Relaxed structures from a DFT study of Y on Hf's site next to interstitial H in HfO2 (P21/c)

They can include metastable forms and reference structures, such as a clean host or a free molecule. Learned potentials proposed many of the starting structures, and made any amorphous part.

A periodic cell (HHf47O96Y, charge +1, net moment 1 μB), relaxed in HSE06:
145
Lattice="-4.2463 10.3485 -5.2284 4.2463 10.3485 5.2284 11.134 -5.1742 -5.2284" pbc="T T T"
Hf 7.761 7.546 -8.931
O 6.193 6.419 -7.958
O 6.685 3.918 -7.727
O 6.678 9.088 -7.742
O 8.519 1.707 -7.038
O 3.39 6.885 -7.037
O 8.494 6.904 -7.042
Hf 5.116 2.805 -6.761
Hf -0.016 7.972 -6.754
Hf 5.111 7.969 -6.759
Hf 7.325 0.213 -6.309
Hf 2.211 5.394 -6.299
Hf 7.334 5.384 -6.324
Hf 2.217 10.558 -6.318
Hf 7.334 10.562 -6.315
O 9.043 -0.875 -6.028
O 3.93 4.303 -6.024
O 9.058 4.307 -6.036
O -1.196 9.465 -6.019
O 3.942 9.482 -6.047
O 9.054 9.499 -6.031
O 10.786 6.531 -5.359
O 10.887 -3.842 -5.324
O 5.762 1.336 -5.341
O 10.868 1.321 -5.328
O 0.641 6.517 -5.33
O 5.767 6.507 -5.343
O 0.652 11.675 -5.331
O 5.771 11.684 -5.345
O 10.899 11.673 -5.338
O 6.249 3.842 -5.119
O 1.128 9.02 -5.112
O 6.257 9.016 -5.136
O 8.067 0.864 -4.418
O 8.065 6.027 -4.421
O 2.954 6.053 -4.396
O -2.176 11.224 -4.423
O 2.966 11.22 -4.434
O 8.081 11.221 -4.43
Hf 4.685 4.96 -4.154
Hf -0.461 10.134 -4.153
Hf 4.69 10.142 -4.161
Hf 9.802 15.314 -4.15
Hf 9.764 -0.251 -4.15
Hf 9.781 4.968 -4.14
Hf 9.796 10.135 -4.131
Hf 11.864 2.319 -3.701
Hf 6.899 2.375 -3.701
Hf 1.782 7.575 -3.696
Hf 6.922 7.555 -3.724
Hf 12.012 7.565 -3.69
Hf 1.785 12.706 -3.703
Hf 6.906 12.724 -3.706
Hf 12.028 12.717 -3.692
O 8.61 -1.742 -3.421
O 3.52 3.469 -3.408
O 8.63 3.451 -3.414
O -1.646 8.634 -3.415
O 3.53 8.623 -3.437
O 8.633 8.619 -3.428
O -1.652 13.814 -3.425
O 3.484 13.808 -3.406
O 8.625 13.81 -3.436
O 10.4 1.227 -2.72
O 5.338 1.258 -2.725
O 5.336 6.435 -2.731
O 10.45 6.42 -2.716
O 0.225 6.452 -2.711
O 0.178 11.633 -2.727
O 5.335 11.605 -2.74
O 10.452 11.605 -2.728
O 5.321 16.774 -2.72
O 5.799 -1.261 -2.499
O 5.824 3.931 -2.503
O 10.946 3.897 -2.515
O 0.692 3.96 -2.499
O 0.647 9.12 -2.514
O 5.842 9.106 -2.545
O 10.918 9.097 -2.488
O 0.681 14.261 -2.501
O 5.808 14.271 -2.497
O 2.576 1.701 -1.805
O 7.633 1.727 -1.803
O 12.737 1.731 -1.826
O 7.63 6.895 -1.814
O 12.78 6.887 -1.821
O 2.547 11.976 -1.81
O 7.653 12.069 -1.824
O 2.517 17.22 -1.824
O 2.519 6.979 -1.749
Hf 4.348 7.913 -1.592
Hf -0.88 2.811 -1.526
Hf 4.258 2.8 -1.523
Hf 9.343 2.802 -1.511
Hf -0.91 7.975 -1.542
Hf 9.357 7.972 -1.517
Hf -0.932 13.18 -1.533
Hf 4.255 13.158 -1.531
Hf 1.342 0.225 -1.078
Hf 1.341 5.4 -1.078
Hf 6.478 5.379 -1.077
Hf 11.59 5.391 -1.095
Hf 1.184 10.629 -1.103
Hf 6.482 10.567 -1.096
Hf 1.351 15.722 -1.085
O 13.332 4.309 -0.888
O 2.956 9.437 -0.947
O 3.062 4.32 -0.812
O 8.18 4.302 -0.792
O 8.195 9.484 -0.806
O 3.049 14.625 -0.791
O 4.876 6.483 -0.111
O 10.007 6.502 -0.108
O 4.954 11.74 -0.146
O 5.378 8.973 0.02
O 5.373 3.829 0.119
O 10.492 3.846 0.11
O 0.24 3.851 0.103
O 0.229 9.007 0.103
O 10.491 9.011 0.122
O 0.232 14.2 0.115
O 5.374 14.22 0.123
O 0.225 19.355 0.134
O 12.322 6.033 0.784
O 2.069 6.06 0.814
O 7.201 6.051 0.803
O 1.924 11.217 0.761
O 7.202 11.215 0.807
O 2.079 16.396 0.798
Hf 3.799 4.931 1.086
Hf 8.922 4.963 1.096
Hf 8.923 10.137 1.092
Y 3.828 10.267 1.118
Hf 3.804 15.316 1.097
H 3.045 7.628 1.189
Hf 11.135 7.534 1.528
Hf 6.025 7.561 1.524
Hf 6.062 12.752 1.54
O 2.669 8.405 1.637
O 7.728 8.642 1.816
O 2.622 13.803 1.813
O 4.426 6.43 2.49
O 4.53 11.706 2.589
O 4.919 9.056 2.786
Hf 3.377 7.932 3.758

A periodic cell (HHf47O96Y), relaxed in HSE06:
145
Lattice="-4.2463 10.3485 -5.2284 4.2463 10.3485 5.2284 11.134 -5.1742 -5.2284" pbc="T T T"
Hf 7.771 7.541 -8.928
O 6.196 6.42 -7.957
O 6.68 3.918 -7.722
O 6.679 9.083 -7.736
O 8.517 1.71 -7.034
O 3.392 6.884 -7.046
O 8.507 6.888 -7.044
Hf 5.112 2.803 -6.76
Hf -0.014 7.977 -6.751
Hf 5.109 7.97 -6.756
Hf 7.328 0.212 -6.311
Hf 2.213 5.39 -6.308
Hf 7.333 5.385 -6.316
Hf 2.215 10.56 -6.314
Hf 7.338 10.55 -6.307
O 3.942 9.488 -6.05
O 9.046 -0.876 -6.033
O 3.932 4.298 -6.03
O 9.046 4.299 -6.032
O -1.195 9.464 -6.015
O 9.056 9.472 -6.024
O 10.823 6.506 -5.357
O 10.888 -3.853 -5.326
O 5.768 1.339 -5.341
O 10.869 1.308 -5.33
O 0.641 6.518 -5.334
O 5.764 6.508 -5.344
O 0.652 11.681 -5.334
O 5.771 11.684 -5.345
O 10.895 11.667 -5.332
O 6.245 3.845 -5.111
O 1.125 9.024 -5.115
O 6.249 9.013 -5.127
O 8.068 0.862 -4.417
O 8.066 6.036 -4.421
O 2.961 6.05 -4.434
O -2.169 11.226 -4.428
O 2.959 11.218 -4.424
O 8.081 11.213 -4.426
Hf 9.768 -0.254 -4.152
Hf 9.794 4.974 -4.156
Hf 4.68 10.137 -4.151
Hf 4.682 4.97 -4.144
Hf -0.45 10.133 -4.14
Hf 9.795 10.123 -4.133
Hf 9.802 15.312 -4.147
Hf 11.863 2.315 -3.697
Hf 6.903 2.379 -3.699
Hf 1.779 7.549 -3.701
Hf 6.898 7.55 -3.704
Hf 12.012 7.55 -3.701
Hf 1.782 12.715 -3.694
Hf 6.901 12.721 -3.708
Hf 12.028 12.716 -3.685
O 3.511 8.616 -3.456
O 8.612 -1.743 -3.423
O 3.511 3.481 -3.4
O 8.634 3.451 -3.416
O -1.649 8.643 -3.406
O 8.621 8.622 -3.419
O -1.65 13.811 -3.411
O 3.493 13.816 -3.423
O 8.625 13.805 -3.44
O 10.399 1.223 -2.72
O 5.341 1.257 -2.726
O 0.193 6.444 -2.719
O 5.334 6.433 -2.728
O 10.449 6.42 -2.718
O 0.204 11.608 -2.729
O 5.331 11.61 -2.742
O 10.452 11.601 -2.727
O 5.32 16.777 -2.726
O 5.807 -1.26 -2.498
O 5.821 3.927 -2.496
O 10.947 3.899 -2.511
O 0.69 3.954 -2.501
O 0.663 9.09 -2.511
O 5.818 9.108 -2.536
O 10.919 9.095 -2.493
O 0.677 14.264 -2.501
O 5.813 14.272 -2.507
O 2.58 1.689 -1.814
O 7.632 1.731 -1.798
O 12.733 1.715 -1.813
O 2.528 6.872 -1.829
O 7.634 6.898 -1.808
O 12.774 6.891 -1.814
O 2.524 12.07 -1.805
O 7.653 12.066 -1.831
O 2.52 17.223 -1.817
Hf 4.248 7.999 -1.551
Hf -0.879 2.801 -1.53
Hf 4.254 2.802 -1.519
Hf 9.338 2.812 -1.511
Hf -0.901 7.978 -1.536
Hf 9.356 7.976 -1.521
Hf -0.903 13.144 -1.526
Hf 4.25 13.165 -1.536
Hf 1.343 0.223 -1.084
Hf 1.343 5.397 -1.089
Hf 6.448 5.405 -1.081
Hf 11.59 5.392 -1.097
Hf 1.334 10.56 -1.093
Hf 6.476 10.563 -1.096
Hf 1.348 15.726 -1.086
O 13.326 4.305 -0.875
O 3.023 9.451 -0.892
O 3.044 4.287 -0.786
O 8.171 4.317 -0.804
O 8.206 9.494 -0.81
O 3.059 14.651 -0.798
O 4.85 6.507 -0.101
O 10.011 6.506 -0.112
O 4.975 11.759 -0.148
O 5.448 8.977 0.049
O 0.233 3.834 0.109
O 5.368 3.845 0.122
O 10.486 3.848 0.105
O 0.215 8.986 0.11
O 10.496 9.013 0.121
O 0.237 14.191 0.114
O 5.374 14.229 0.123
O 0.224 19.352 0.14
O 12.322 6.031 0.787
O 2.072 6.074 0.804
O 7.195 6.058 0.799
O 1.939 11.202 0.793
O 7.217 11.226 0.803
O 2.072 16.396 0.802
Hf 3.794 4.935 1.091
Hf 8.916 4.968 1.084
Hf 8.925 10.139 1.091
Y 3.842 10.237 1.075
Hf 3.798 15.313 1.095
H 3.036 7.665 1.201
Hf 11.135 7.535 1.526
Hf 6.024 7.564 1.527
Hf 6.057 12.749 1.536
O 2.657 8.408 1.7
O 7.739 8.643 1.819
O 2.622 13.796 1.806
O 4.427 6.428 2.503
O 4.529 11.701 2.581
O 4.922 9.05 2.794
Hf 3.373 7.931 3.765

A periodic cell (HHf47O96Y, charge -2), relaxed in HSE06:
145
Lattice="-4.2463 10.3485 -5.2284 4.2463 10.3485 5.2284 11.134 -5.1742 -5.2284" pbc="T T T"
Hf 7.779 7.538 -8.926
O 6.212 6.426 -7.926
O 6.692 3.917 -7.711
O 6.678 9.091 -7.709
O 3.39 6.91 -7.053
O 8.508 1.748 -7.027
O 8.538 6.874 -7.047
Hf 0.013 7.964 -6.776
Hf 5.103 7.962 -6.765
Hf 5.11 2.79 -6.747
Hf 7.336 0.221 -6.295
Hf 2.224 5.404 -6.346
Hf 7.345 5.393 -6.3
Hf 2.221 10.562 -6.335
Hf 7.336 10.556 -6.316
O 3.945 9.484 -6.054
O 9.05 -0.755 -6.007
O 3.944 4.309 -6.046
O 9.062 4.306 -6.008
O 9.042 9.449 -6.016
O -1.18 9.462 -6.029
O 0.655 11.676 -5.351
O 5.771 11.666 -5.353
O 10.944 -3.937 -5.254
O 5.755 1.361 -5.324
O 10.9 1.355 -5.339
O 0.651 6.504 -5.348
O 5.772 6.51 -5.333
O 10.903 6.496 -5.347
O 10.886 11.663 -5.339
O 6.253 3.861 -5.103
O 1.134 9.01 -5.127
O 6.242 9.012 -5.102
O 8.065 0.895 -4.389
O 2.962 6.047 -4.448
O 8.092 6.066 -4.422
O 2.957 11.209 -4.445
O 8.081 11.202 -4.429
O -2.113 11.251 -4.437
Hf 9.8 -0.203 -4.151
Hf -0.442 10.125 -4.153
Hf 4.673 10.129 -4.151
Hf 4.677 4.966 -4.145
Hf 9.812 4.97 -4.117
Hf 9.809 10.118 -4.134
Hf 9.821 15.267 -4.108
Hf 6.897 2.388 -3.686
Hf 12.027 2.39 -3.692
Hf 1.767 7.531 -3.71
Hf 12.057 7.503 -3.732
Hf 6.908 7.553 -3.683
Hf 1.777 12.715 -3.719
Hf 6.908 12.714 -3.712
Hf 12.034 12.705 -3.696
O 8.65 -1.748 -3.462
O 3.515 3.458 -3.423
O 8.613 3.485 -3.402
O 3.486 8.628 -3.43
O 8.615 8.648 -3.387
O -1.643 8.652 -3.406
O 8.66 13.719 -3.41
O -1.637 13.824 -3.4
O 3.486 13.787 -3.425
O 5.328 1.267 -2.721
O 10.459 1.274 -2.73
O 0.178 6.441 -2.73
O 5.326 6.431 -2.732
O 10.428 6.477 -2.717
O 0.205 11.599 -2.737
O 5.334 11.596 -2.749
O 10.459 11.592 -2.722
O 5.326 16.776 -2.725
O 0.745 3.959 -2.562
O 5.804 -1.25 -2.514
O 5.806 3.931 -2.492
O 10.925 3.959 -2.487
O 0.681 9.078 -2.516
O 5.79 9.087 -2.495
O 10.956 9.089 -2.496
O 0.687 14.258 -2.506
O 5.812 14.259 -2.507
O 12.929 6.518 -2.14
O 2.535 12.036 -1.871
O 2.536 1.718 -1.806
O 7.644 1.725 -1.805
O 12.774 1.695 -1.82
O 2.517 6.861 -1.84
O 7.635 6.894 -1.803
O 7.632 12.058 -1.804
O 2.521 17.233 -1.815
Y -0.917 2.749 -1.524
Hf 4.234 2.808 -1.525
Hf 9.377 2.828 -1.518
Hf -0.898 7.984 -1.524
Hf 4.223 7.965 -1.534
Hf 9.397 7.97 -1.501
Hf 4.237 13.146 -1.544
Hf -0.888 13.155 -1.53
Hf 1.352 0.203 -1.084
Hf 1.313 5.376 -1.091
Hf 6.465 5.396 -1.076
Hf 1.343 10.563 -1.123
Hf 6.457 10.559 -1.088
Hf 1.335 15.737 -1.091
Hf 11.624 5.507 -1.022
O 3.045 4.303 -0.798
O 8.147 4.281 -0.79
O 3.037 9.435 -0.813
O 8.149 9.462 -0.794
O 3.058 14.652 -0.832
O 13.299 4.259 -0.733
H 11.765 7.459 -0.499
O 9.835 6.446 -0.075
O 4.876 6.512 -0.117
O 4.888 11.681 -0.142
O 5.349 3.843 0.112
O 10.466 3.815 0.121
O 0.245 9.033 0.118
O 5.348 9.022 0.128
O 10.414 9.095 0.129
O 0.226 14.19 0.09
O 5.369 14.186 0.083
O 0.268 19.328 0.126
O 0.29 3.883 0.178
O 2.147 11.283 0.635
O 7.157 6.018 0.828
O 2.093 6.088 0.788
O 7.198 11.237 0.787
O 2.088 16.418 0.781
O 12.267 5.847 0.965
Hf 3.784 4.964 1.084
Hf 8.917 4.956 1.097
Hf 3.786 10.141 1.084
Hf 8.896 10.144 1.1
Hf 3.799 15.289 1.081
Hf 11.181 7.534 1.406
Hf 6.006 7.544 1.54
Hf 6.022 12.734 1.518
O 2.556 13.859 1.735
O 7.718 8.639 1.819
O 2.595 8.67 1.84
O 4.444 6.416 2.505
O 4.563 11.535 2.456
O 4.92 9.056 2.755
Hf 3.342 7.985 3.726

A periodic cell (HHf47O96Y, charge +1, net moment 1 μB), relaxed in DD-r2SCAN (22% exact exchange):
145
Lattice="-4.2408 10.328 -5.2028 4.2408 10.328 5.2028 11.0645 -5.164 -5.2028" pbc="T T T"
Hf 7.697 7.535 -8.887
O 6.135 6.405 -7.914
O 6.638 3.913 -7.695
O 6.631 9.075 -7.709
O 8.443 1.729 -6.983
O 3.34 6.894 -6.983
O 8.417 6.915 -6.987
Hf 5.075 2.797 -6.728
Hf 5.071 7.95 -6.725
Hf -0.03 7.953 -6.719
Hf 7.271 0.211 -6.277
Hf 2.183 5.38 -6.269
Hf 7.281 5.371 -6.293
Hf 2.19 10.534 -6.288
Hf 7.28 10.54 -6.285
O 8.999 -0.848 -6.017
O 3.91 4.316 -6.014
O 9.016 4.324 -6.026
O -1.19 9.467 -6.007
O 3.923 9.487 -6.039
O 9.01 9.506 -6.021
O 10.814 -3.83 -5.292
O 5.713 1.336 -5.309
O 10.796 1.321 -5.297
O 0.619 6.506 -5.299
O 5.72 6.497 -5.312
O 10.71 6.525 -5.326
O 0.629 11.654 -5.299
O 5.723 11.664 -5.314
O 10.826 11.654 -5.305
O 6.212 3.832 -5.1
O 1.116 9 -5.092
O 6.221 8.996 -5.116
O 8.001 0.841 -4.376
O 2.915 6.019 -4.355
O 7.999 5.993 -4.378
O -2.192 11.18 -4.381
O 2.926 11.176 -4.395
O 8.015 11.178 -4.389
Hf 9.709 -0.245 -4.128
Hf 4.653 4.953 -4.134
Hf 9.725 4.961 -4.116
Hf -0.467 10.118 -4.132
Hf 4.658 10.124 -4.141
Hf 9.74 10.12 -4.11
Hf 9.745 15.288 -4.129
Hf 11.799 2.319 -3.684
Hf 6.855 2.374 -3.683
Hf 6.88 7.543 -3.707
Hf 1.765 7.564 -3.677
Hf 11.943 7.556 -3.67
Hf 1.766 12.684 -3.684
Hf 6.861 12.703 -3.687
Hf 11.96 12.697 -3.673
O 8.577 -1.76 -3.425
O 3.512 3.438 -3.412
O 8.596 3.421 -3.418
O -1.629 8.596 -3.416
O 3.521 8.582 -3.441
O 8.599 8.581 -3.431
O -1.638 13.766 -3.426
O 3.474 13.761 -3.409
O 8.591 13.761 -3.439
O 10.34 1.226 -2.701
O 5.3 1.253 -2.706
O 0.212 6.438 -2.693
O 5.301 6.417 -2.714
O 10.386 6.407 -2.697
O 0.16 11.611 -2.709
O 5.296 11.579 -2.722
O 10.389 11.581 -2.709
O 5.284 16.739 -2.701
O 5.773 -1.257 -2.492
O 5.798 3.925 -2.496
O 10.892 3.894 -2.506
O 0.691 3.955 -2.491
O 0.647 9.107 -2.505
O 5.812 9.09 -2.536
O 10.865 9.083 -2.48
O 0.679 14.235 -2.493
O 5.781 14.244 -2.49
O 2.546 1.719 -1.776
O 7.577 1.747 -1.774
O 12.659 1.749 -1.8
O 7.574 6.905 -1.786
O 12.698 6.898 -1.791
O 2.517 11.972 -1.785
O 7.597 12.066 -1.796
O 2.489 17.206 -1.796
O 2.489 6.991 -1.718
Hf 4.327 7.889 -1.586
Hf -0.878 2.805 -1.516
Hf 4.237 2.791 -1.515
Hf 9.297 2.794 -1.503
Hf -0.905 7.957 -1.533
Hf 9.31 7.954 -1.509
Hf 4.231 13.129 -1.524
Hf -0.931 13.155 -1.525
Hf 1.333 0.222 -1.071
Hf 1.336 5.389 -1.074
Hf 6.445 5.365 -1.072
Hf 11.531 5.378 -1.091
Hf 6.446 10.544 -1.09
Hf 1.166 10.612 -1.097
Hf 1.341 15.689 -1.08
O 2.953 9.443 -0.96
O 13.282 4.323 -0.905
O 3.063 4.333 -0.827
O 8.157 4.318 -0.809
O 8.169 9.487 -0.82
O 3.047 14.617 -0.804
O 4.847 6.473 -0.105
O 9.954 6.493 -0.102
O 4.923 11.719 -0.142
O 5.355 8.953 0.017
O 0.248 3.843 0.098
O 5.357 3.821 0.113
O 10.449 3.837 0.104
O 0.236 8.988 0.097
O 10.448 8.992 0.116
O 0.239 14.171 0.11
O 5.356 14.189 0.118
O 0.232 19.317 0.128
O 2.049 6.025 0.827
O 7.156 6.018 0.817
O 12.252 6 0.798
O 1.896 11.172 0.778
O 7.153 11.17 0.823
O 2.059 16.343 0.815
Hf 3.788 4.923 1.081
Hf 8.887 4.957 1.091
Hf 8.886 10.121 1.087
Y 3.809 10.249 1.123
Hf 3.793 15.289 1.093
H 3.056 7.607 1.167
Hf 6.002 7.549 1.517
Hf 11.086 7.523 1.521
Hf 6.035 12.73 1.532
O 2.672 8.374 1.613
O 7.714 8.603 1.789
O 2.632 13.754 1.786
O 4.408 6.415 2.484
O 4.513 11.682 2.585
O 4.913 9.038 2.768
Hf 3.374 7.914 3.74

A periodic cell (HHf47O96Y), relaxed in DD-r2SCAN (22% exact exchange):
145
Lattice="-4.2408 10.328 -5.2028 4.2408 10.328 5.2028 11.0645 -5.164 -5.2028" pbc="T T T"
Hf 7.706 7.53 -8.884
O 6.138 6.406 -7.912
O 6.633 3.913 -7.69
O 6.631 9.069 -7.703
O 8.44 1.729 -6.981
O 3.342 6.894 -6.992
O 8.43 6.897 -6.99
Hf 5.071 2.795 -6.727
Hf -0.03 7.958 -6.718
Hf 5.068 7.952 -6.723
Hf 7.273 0.21 -6.281
Hf 2.184 5.377 -6.278
Hf 7.279 5.372 -6.285
Hf 2.186 10.536 -6.284
Hf 7.283 10.527 -6.278
O 9.001 -0.85 -6.023
O 3.912 4.312 -6.021
O 9.001 4.312 -6.021
O -1.191 9.466 -6.004
O 3.922 9.492 -6.04
O 9.011 9.476 -6.014
O 10.814 -3.842 -5.295
O 5.719 1.34 -5.31
O 10.795 1.308 -5.3
O 0.618 6.507 -5.303
O 5.716 6.498 -5.313
O 10.749 6.498 -5.326
O 10.821 11.648 -5.3
O 0.628 11.66 -5.303
O 5.722 11.664 -5.314
O 6.208 3.836 -5.092
O 1.113 9.004 -5.095
O 6.211 8.993 -5.107
O 8.002 0.839 -4.376
O 2.921 6.017 -4.394
O 8.001 6.003 -4.38
O -2.185 11.182 -4.387
O 2.918 11.175 -4.383
O 8.014 11.17 -4.386
Hf 9.712 -0.249 -4.131
Hf 4.651 4.964 -4.123
Hf 9.738 4.968 -4.134
Hf -0.457 10.117 -4.12
Hf 4.648 10.121 -4.13
Hf 9.738 10.107 -4.113
Hf 9.745 15.286 -4.126
Hf 11.796 2.314 -3.68
Hf 6.858 2.378 -3.682
Hf 1.76 7.537 -3.683
Hf 6.854 7.538 -3.687
Hf 11.942 7.539 -3.684
Hf 1.762 12.693 -3.676
Hf 6.856 12.7 -3.691
Hf 11.958 12.695 -3.668
O 3.502 8.577 -3.459
O 8.577 -1.761 -3.426
O 8.598 3.422 -3.419
O 3.502 3.452 -3.403
O -1.635 8.605 -3.409
O 8.586 8.585 -3.421
O -1.636 13.762 -3.413
O 3.483 13.767 -3.426
O 8.59 13.756 -3.443
O 10.337 1.221 -2.701
O 5.303 1.253 -2.708
O 0.18 6.428 -2.701
O 5.295 6.418 -2.71
O 10.384 6.407 -2.699
O 0.19 11.582 -2.711
O 5.292 11.585 -2.724
O 10.388 11.577 -2.709
O 5.282 16.742 -2.707
O 5.78 -1.255 -2.491
O 0.687 3.947 -2.494
O 5.794 3.923 -2.489
O 10.892 3.896 -2.504
O 0.66 9.074 -2.504
O 5.79 9.093 -2.528
O 10.867 9.08 -2.486
O 0.674 14.238 -2.494
O 5.786 14.246 -2.5
O 2.549 1.707 -1.786
O 7.575 1.749 -1.77
O 12.655 1.733 -1.787
O 2.498 6.881 -1.801
O 7.578 6.907 -1.781
O 12.691 6.901 -1.785
O 2.491 12.068 -1.775
O 7.598 12.064 -1.804
O 2.49 17.21 -1.789
Hf -0.878 2.793 -1.522
Hf 4.233 2.793 -1.511
Hf 9.291 2.804 -1.503
Hf -0.899 7.959 -1.528
Hf 4.228 7.98 -1.545
Hf 9.308 7.957 -1.514
Hf -0.9 13.116 -1.518
Hf 4.228 13.136 -1.527
Hf 1.333 0.219 -1.078
Hf 1.333 5.383 -1.084
Hf 6.413 5.392 -1.077
Hf 11.53 5.378 -1.093
Hf 1.322 10.536 -1.087
Hf 6.441 10.541 -1.091
Hf 1.337 15.692 -1.082
O 13.274 4.318 -0.891
O 3.022 9.456 -0.909
O 3.043 4.299 -0.801
O 8.145 4.331 -0.819
O 8.179 9.497 -0.825
O 3.057 14.645 -0.814
O 4.819 6.498 -0.094
O 9.957 6.496 -0.106
O 4.947 11.74 -0.143
O 5.428 8.956 0.044
O 0.24 3.826 0.103
O 5.351 3.836 0.116
O 10.443 3.84 0.1
O 0.221 8.965 0.103
O 10.453 8.993 0.115
O 0.244 14.162 0.108
O 5.356 14.2 0.117
O 0.231 19.314 0.134
O 2.049 6.038 0.817
O 7.148 6.025 0.813
O 12.251 5.999 0.801
O 1.908 11.15 0.813
O 7.169 11.182 0.818
O 2.051 16.342 0.818
Hf 3.781 4.927 1.085
Hf 8.879 4.962 1.079
Hf 8.888 10.123 1.085
Y 3.824 10.219 1.074
Hf 3.786 15.286 1.09
H 3.045 7.641 1.18
Hf 11.085 7.524 1.518
Hf 6 7.553 1.52
Hf 6.031 12.727 1.528
O 2.66 8.375 1.675
O 7.724 8.604 1.792
O 2.631 13.745 1.776
O 4.408 6.412 2.496
O 4.511 11.676 2.575
O 4.914 9.031 2.774
Hf 3.369 7.914 3.746

A periodic cell (HHf47O96Y, charge -2), relaxed in DD-r2SCAN (22% exact exchange):
145
Lattice="-4.2408 10.328 -5.2028 4.2408 10.328 5.2028 11.0645 -5.164 -5.2028" pbc="T T T"
Hf 7.71 7.528 -8.878
O 6.15 6.413 -7.874
O 6.64 3.913 -7.672
O 6.63 9.078 -7.67
O 8.426 1.769 -6.967
O 3.336 6.923 -6.989
O 8.459 6.883 -6.99
Hf 5.064 2.78 -6.707
Hf -0.006 7.947 -6.741
Hf 5.06 7.948 -6.724
Hf 7.278 0.216 -6.26
Hf 2.192 5.392 -6.313
Hf 7.287 5.381 -6.264
Hf 2.188 10.539 -6.302
Hf 7.28 10.535 -6.281
O 9.006 -0.72 -5.992
O 3.921 4.323 -6.032
O 9.013 4.32 -5.992
O -1.18 9.465 -6.015
O 3.923 9.493 -6.04
O 8.994 9.454 -6.001
O 5.703 1.359 -5.288
O 10.824 1.359 -5.301
O 0.624 6.495 -5.314
O 5.72 6.501 -5.296
O 10.823 6.486 -5.315
O 5.72 11.648 -5.317
O 10.809 11.644 -5.302
O 0.627 11.658 -5.318
O 10.862 -3.929 -5.217
O 6.211 3.851 -5.079
O 1.118 8.992 -5.106
O 6.2 8.994 -5.078
O 2.917 6.014 -4.405
O 8.023 6.034 -4.377
O -2.133 11.211 -4.394
O 2.912 11.167 -4.402
O 8.012 11.16 -4.384
O 7.992 0.867 -4.339
O 7.942 16.131 -4.202
Hf 9.741 -0.195 -4.123
Hf 4.64 4.959 -4.12
Hf 9.753 4.966 -4.091
Hf -0.453 10.109 -4.131
Hf 4.637 10.115 -4.126
Hf 9.75 10.102 -4.11
Hf 9.756 15.24 -4.075
Hf 6.85 2.388 -3.663
Hf 11.953 2.393 -3.669
Hf 1.744 7.52 -3.69
Hf 6.856 7.543 -3.663
Hf 11.98 7.488 -3.716
Hf 1.755 12.697 -3.701
Hf 6.86 12.695 -3.69
Hf 11.96 12.685 -3.672
O 8.617 -1.762 -3.454
O 3.499 3.432 -3.42
O 8.577 3.456 -3.402
O -1.634 8.618 -3.402
O 3.472 8.59 -3.431
O 8.573 8.612 -3.387
O 3.474 13.744 -3.428
O 8.625 13.663 -3.405
O -1.628 13.78 -3.398
O 5.286 1.263 -2.699
O 10.392 1.272 -2.706
O 0.16 6.428 -2.708
O 5.283 6.416 -2.709
O 10.361 6.464 -2.693
O 0.187 11.577 -2.718
O 5.291 11.574 -2.726
O 10.392 11.564 -2.697
O 5.285 16.742 -2.705
O 5.776 -1.245 -2.507
O 5.774 3.927 -2.482
O 0.734 3.953 -2.547
O 10.87 3.956 -2.473
O 0.674 9.062 -2.508
O 5.757 9.073 -2.484
O 10.902 9.067 -2.482
O 0.68 14.235 -2.497
O 5.78 14.234 -2.497
O 12.855 6.49 -2.139
O 2.501 1.736 -1.775
O 7.583 1.748 -1.771
O 12.692 1.713 -1.79
O 2.483 6.868 -1.812
O 7.573 6.904 -1.773
O 2.502 12.036 -1.849
O 7.57 12.059 -1.771
O 2.489 17.22 -1.787
Y -0.932 2.739 -1.507
Hf 4.206 2.801 -1.513
Hf 9.326 2.821 -1.506
Hf 4.196 7.948 -1.523
Hf -0.899 7.967 -1.511
Hf 9.335 7.957 -1.493
Hf -0.889 13.128 -1.521
Hf 4.211 13.121 -1.534
Hf 1.336 0.202 -1.074
Hf 1.298 5.363 -1.082
Hf 6.424 5.384 -1.068
Hf 1.329 10.542 -1.121
Hf 6.415 10.539 -1.078
Hf 1.322 15.705 -1.082
Hf 11.566 5.489 -1.008
O 3.039 4.317 -0.807
O 8.12 4.301 -0.805
O 3.031 9.436 -0.827
O 8.117 9.469 -0.807
O 3.051 14.644 -0.842
O 13.237 4.262 -0.729
H 11.779 7.441 -0.45
O 9.799 6.448 -0.074
O 4.845 6.505 -0.106
O 4.854 11.664 -0.133
O 5.328 3.838 0.109
O 10.419 3.808 0.118
O 0.25 9.018 0.116
O 5.324 9.007 0.127
O 10.366 9.071 0.123
O 0.23 14.162 0.087
O 5.347 14.16 0.081
O 0.271 19.29 0.126
O 0.292 3.875 0.178
O 2.128 11.252 0.633
O 7.114 5.993 0.842
O 2.071 6.063 0.805
O 7.148 11.196 0.806
O 2.065 16.37 0.798
Hf 3.767 4.961 1.083
Hf 8.878 4.954 1.093
Hf 3.766 10.129 1.082
Hf 8.858 10.129 1.097
Hf 3.782 15.264 1.08
Hf 11.135 7.524 1.407
Hf 5.978 7.536 1.535
Hf 5.992 12.713 1.516
O 2.557 13.815 1.713
O 2.594 8.645 1.823
O 7.699 8.604 1.794
O 4.42 6.406 2.502
O 4.541 11.511 2.452
O 4.907 9.041 2.742
Hf 3.337 7.968 3.714
